Within rMS-RPBEl, the (0001) surface plane of Pd3Cu in No. 194 (t_film = 8.9 Å) (remark: doubtful: it includes the strain energy of another functional's geometry) is found to have a surface energy of 1.3 J/m².

The (001) surface plane of Ti2ZnO in No. 63 (t_film = 10.3 Å) was studied in PBEsol, where its surface energy equals 1.5 J/m².

Within r²SCAN, the (010) surface of Ga2AlB2As5 in Cm (3.7 Å film) is found to have a surface energy of 0.6 J/m².

Within HSE06, the (010) surface plane of Pd3Te2 in No. 72 (t_film = 16.4 Å) (remark: doubtful: it includes the strain energy of another functional's geometry) is found to have a surface energy of 0.4 J/m².

The (001) surface plane of Zr2VMnGe2 in No. 115 (t_film = 21.2 Å) was studied in PBEsol (remark: doubtful), where its surface energy equals 2.0 J/m².

The (001) surface plane of Ag4ZnIn2 in No. 12 (t_film = 14.6 Å) was studied in LDA (remark: doubtful: it includes the strain energy of another functional's geometry), where its surface energy equals 0.8 J/m².

The (001) surface plane of CrP4 in No. 15 (t_film = 5.3 Å) was studied in PBEsol, where its surface energy equals 1.1 J/m².

Within PBEsol, the (010) surface plane of ordered In0.5Ga0.5S in No. 15 (t_film = 11.9 Å) is found to have a surface energy of 0.2 J/m².